Computed values

compound & symmetry & case & functional & result \\
\hline
tetragonal HfTaN & #129 & - & the bands' velocities (r2SCAN, with PBEsol's spin-orbit correction) & r2SCAN plasma frequency 4.80 eV \\
orthorhombic CaIrSn$_2$ & #63 & (0 1 0) surface plane & DFT-r2SCAN & surface energy per unit area 0.7 J/m² \\
V2C & P-3m1 & (01-13) surface & DFT-r2SCAN & work function φ 4.0 eV \\
MgGaF5 & C2221 & - & r2SCAN0 & atomic volume 11 Å³/atom \\
cubic Li$_3$ScMg$_4$ & #229 & - & DFT-r2SCAN & volumetric mass density 1.54 g/cc; energy of cohesion 1.91 eV/atom; total DOS at the Fermi energy 0.741 per eV per atom \\
La2Ag5Al5 & Pmmm & - & DFT-r2SCAN & volumetric mass density 6.59 g/cc; energy above the convex hull of competing phases -8 meV atom⁻¹; energy of cohesion 3.74 eV/atom; total DOS at the Fermi energy 0.32 per eV per atom \\
hexagonal Lu$_3$Th & #194 & - & r2SCAN, from the optical spectrum & intraband plasma frequency 2.72 eV \\
ZrGeO3 & R-3 & - & Boltzmann equation in r2SCAN+U+rVV10 & κ$_C$/(κ$_P$ + κ$_C$) at T = 300 K (r2SCAN+U phonon BTE) 4.83 %; lattice thermal conductivity along the least conductive direction at 300 K (BTE, r2SCAN+U) 2.25 W/(m·K); r2SCAN+U Boltzmann-transport phonon thermal conductivity anisotropy factor (highest/lowest direction) at T = 300 K 3.75; mean relative phonon linewidth at 300 K (BTE, r2SCAN+U) 3.57 %; orientation-averaged phonon thermal conductivity at T = 300 K from r²SCAN+U Boltzmann transport calculations 6.38 W/(m·K) \\